RbKCuAuCl2Br4 (space group I-4m2)
functional: r2SCANh
remark: doubtful: it includes the strain energy of another functional's geometry
mixing energy relative to Rb₂CuAuCl₂Br₄ and K₂CuAuCl₂Br₄ in the I4/mmm structure: 0.053 meV per atom